We ran GGA-PBE on the (111) surface of AcO [Fm-3m, No. 225] and found that its surface energy is 0.60 J m⁻². When the (100) surface of Lu2MgOs [Fm-3m, No. 225] is calculated with r2SCAN+rVV10, the surface energy is 1.10 J m⁻². When the (0001) surface of CsHf2P3 [P-3m1, No. 164] is calculated with r2SCAN+rVV10, the surface energy is 0.55 J m⁻². We ran r2SCAN meta-GGA on the (0001) surface of HgZr2TiS6 [P-3m1] (another cut) and found that its surface energy is 0.04 J m⁻². We ran r2SCAN meta-GGA on the (001) surface of bct protactinium and found that its surface energy is 1.97 J m⁻². We ran r2SCAN+rVV10 on the (111) surface of Au2InGa2Sn [Fmm2, No. 42] and found that its surface energy is 0.67 J m⁻². When the (20-21) surface of BaPt [P-6m2, No. 187] is calculated with GGA-PBE (remark: may be polar), the surface energy is 0.31 J m⁻². We ran r2SCAN+rVV10 on the (001) surface of ThSi2 [I41/amd] and found that its surface energy is 1.17 J m⁻². We ran r2SCAN+rVV10 on the (110) surface of natrite (sodium carbonate) and found that its surface energy is 0.60 J m⁻². When the (0001) surface of KPtSb [P63/mmc] is calculated with GGA-PBE, the surface energy is 0.33 J m⁻². We ran r2SCAN meta-GGA on the (110) surface of PtSi53 [F-43m, No. 216] and found that its surface energy is 1.58 J m⁻². When the (001) surface of Na2Si4O9 (sodium tetrasilicate) [C2, No. 5] is calculated with r2SCAN+rVV10, the surface energy is 0.48 J m⁻².